DFT results

compound  space group  case  functional  remark  result  observed
AuPd2Ta  #139  on the lattice of TaPd2Cu  WC  -  D(E) averaged from about 0.2 eV below to about 0.2 eV above E_F 0.535 states/eV per atom; ⟨v_F⟩ 3.905 10⁵ m/s  -
Cu6SnGe  P4/mmm  -  HISS  -  D(E) averaged from about 0.2 eV below to about 0.2 eV above E_F 0.210 states/eV per atom  -
half-Heusler NiMnSb  F-43m  +2.25% biaxial strain in the (001) plane, other dimensions held  LDA  -  D(E) averaged from about 0.2 eV below to about 0.2 eV above E_F 0.253 states/eV per atom; ⟨v_F⟩ 7.870 10⁵ m/s; spin polarisation of the electronic states near the Fermi level 95.46 %; maximum atom-resolved spin moment 3.749 Bohr magnetons; strain energy E_s 14.75 meV/atom; mean in-plane stress (negative in compression) 6.285 GPa  unstrained NiMnSb (half-Heusler, F-43m): ordered moment 3.85 μB (for Mn, spin moment only, XMCD sum rules)
Ag2CeN2  P-3m1  -  PBEsol  -  D(E) averaged from about 0.2 eV below to about 0.2 eV above E_F 0.176 states/eV per atom  -
CsIn2P  I41/amd  -  HSE06  -  D(E) averaged from about 0.2 eV below to about 0.2 eV above E_F 0.552 states/eV per atom  -
Sn2Pt4LuLa3  #38  -  PBEsol  -  D(E) averaged from about 0.2 eV below to about 0.2 eV above E_F 0.549 states/eV per atom  -
Pu4BiN3  Pm-3m  -  rVV10  -  D(E) averaged from about 0.2 eV below to about 0.2 eV above E_F 2.145 states/eV per atom; spin polarisation of the electronic states near the Fermi level 99.11 %; maximum atom-resolved spin moment 4.702 Bohr magnetons  -
CdK2  #191  on the lattice of K2Ag  SCAN+rVV10  doubtful  D(E) averaged from about 0.2 eV below to about 0.2 eV above E_F 0.772 states/eV per atom; ⟨v_F⟩ 4.886 10⁵ m/s  -
MgCa3Ge6  #6  -  PBEsol  -  D(E) averaged from about 0.2 eV below to about 0.2 eV above E_F 0.160 states/eV per atom  -
Ga3Zn3Cd2  #155  +3% biaxial strain in the (0001) plane, other dimensions held  r2SCAN+D3(BJ)  doubtful  D(E) averaged from about 0.2 eV below to about 0.2 eV above E_F 0.333 states/eV per atom  -
YCa2SrTe4  #10  -  PBEsol  -  D(E) averaged from about 0.2 eV below to about 0.2 eV above E_F 0.293 states/eV per atom; isotropic shear modulus μ (Hill approximation) 26.66 GPa; Young's modulus (Voigt–Reuss–Hill average) 66.82 GPa; Hill-averaged Poisson ratio 0.253; longitudinal wave speed c_L in a polycrystal 3.971 km/s; S-wave velocity of the polycrystalline material 2.283 km/s  -
Rh  Fm-3m  +1% biaxial strain in the (110) plane  LDA  -  D(E) averaged from about 0.2 eV below to about 0.2 eV above E_F 1.361 states/eV per atom; ⟨v_F⟩ 5.922 10⁵ m/s  -
fcc Au  -  +1.2% uniaxial strain along [110]  MS1  -  D(E) averaged from about 0.2 eV below to about 0.2 eV above E_F 0.281 states/eV per atom; ⟨v_F⟩ 13.51 10⁵ m/s  -
GaTlSTe  #156  -  LDA (VWN)  -  D(E) averaged from about 0.2 eV below to about 0.2 eV above E_F 0.117 states/eV per atom  -
TlCsCl3  #221  -  r2SCAN  -  D(E) averaged from about 0.2 eV below to about 0.2 eV above E_F 0.193 states/eV per atom  -
RuFe2ZnC  P4/mmm  +1.2% uniaxial strain along [001]  PBEsol  -  D(E) averaged from about 0.2 eV below to about 0.2 eV above E_F 0.675 states/eV per atom; spin polarisation of the electronic states near the Fermi level -47.08 %; maximum atom-resolved spin moment 1.876 Bohr magnetons; magnetocrystalline anisotropy energy (positive for an easy axis) 0.255 meV/atom; magnetocrystalline anisotropy energy per unit volume (positive values favor an easy axis) 3.608 MJ/m³; μ_orb of the most magnetic element 0.061 Bohr magnetons  -
ordered Ta0.5Nb0.5Pd2  #65  -  r2SCAN+SOC  -  D(E) averaged from about 0.2 eV below to about 0.2 eV above E_F 0.520 states/eV per atom  -
SnAg2BeSe4  #121  +2% biaxial strain in the (001) plane, other dimensions held  SCAN+rVV10  -  D(E) averaged from about 0.2 eV below to about 0.2 eV above E_F 0.073 states/eV per atom  -
Ru3HfC  #221  +1.6% biaxial strain in the (110) plane, other dimensions held  PBEsol  -  D(E) averaged from about 0.2 eV below to about 0.2 eV above E_F 0.298 states/eV per atom; strain energy E_s 13.79 meV/atom; mean in-plane stress (negative in compression) 10.31 GPa  -
Y2Fe2In  Cmmm  +0.8% biaxial strain in the (010) plane  r2SCAN+rVV10  -  D(E) averaged from about 0.2 eV below to about 0.2 eV above E_F 0.792 states/eV per atom; strain energy E_s 1.198 meV/atom; mean in-plane stress (negative in compression) 1.174 GPa  -
ZnY2Sb4  #115  -  MS0  -  D(E) averaged from about 0.2 eV below to about 0.2 eV above E_F 0.319 states/eV per atom  -
SnCd3O  #221  on the lattice of Ca3SnO  PBEsol  -  D(E) averaged from about 0.2 eV below to about 0.2 eV above E_F 0.454 states/eV per atom; C11 39.79 GPa; C12 46.30 GPa; C44 -7.69 GPa  -
TiZr2Ge2  #127  on the lattice of Zr2TiSi2  r2SCAN  -  D(E) averaged from about 0.2 eV below to about 0.2 eV above E_F 0.905 states/eV per atom  -
Bi2Eu2Yb2O  #139  -  r2SCAN  doubtful: the average over energy may be far from the value at the Fermi level itself, and can even change the other way  D(E) averaged from about 0.2 eV below to about 0.2 eV above E_F 0.536 states/eV per atom  -
Hf3SSeTe4  #156  -1.6% biaxial strain in the (0001) plane  mTASK  -  D(E) averaged from about 0.2 eV below to about 0.2 eV above E_F 0.114 states/eV per atom  -
AlAu6Pd  #139  -  r2SCAN  -  D(E) averaged from about 0.2 eV below to about 0.2 eV above E_F 0.280 states/eV per atom; isotropic shear modulus μ (Hill approximation) 29.84 GPa; Young's modulus (Voigt–Reuss–Hill average) 84.12 GPa; C11 185.4 GPa; C12 150.8 GPa; C13 138.3 GPa  -
TaSnTiS6  #156  +1% uniaxial strain along [11-20], other dimensions held  r2SCAN+D3(BJ)  -  D(E) averaged from about 0.2 eV below to about 0.2 eV above E_F 0.311 states/eV per atom; strain energy E_s 1.005 meV/atom; uniaxial tensile stress (negative in compression) 1.525 GPa  -
InSn3Ni4  #8  -  PBEsol  -  D(E) averaged from about 0.2 eV below to about 0.2 eV above E_F 0.492 states/eV per atom  -
NbRu3  I4/mmm  -1.2% uniaxial strain along [001]  r2SCAN+rVV10  -  D(E) averaged from about 0.2 eV below to about 0.2 eV above E_F 1.020 states/eV per atom; ⟨v_F⟩ 4.600 10⁵ m/s; strain energy E_s 2.005 meV/atom; uniaxial tensile stress (negative in compression) -3.130 GPa  -
PbZr4C2Se  #187  -  LDA  -  D(E) averaged from about 0.2 eV below to about 0.2 eV above E_F 0.362 states/eV per atom  -
Ga2ZnIr2Co2Ru  #99  -  HISS  -  D(E) averaged from about 0.2 eV below to about 0.2 eV above E_F 0.372 states/eV per atom; spin polarisation of the electronic states near the Fermi level -30.47 %; maximum atom-resolved spin moment 1.927 Bohr magnetons  -
SnCuCo  #107  at 8 GPa  N12  -  D(E) averaged from about 0.2 eV below to about 0.2 eV above E_F 0.564 states/eV per atom; ⟨v_F⟩ 4.258 10⁵ m/s; spin polarisation of the electronic states near the Fermi level -17.27 %; maximum atom-resolved spin moment 0.625 Bohr magnetons  -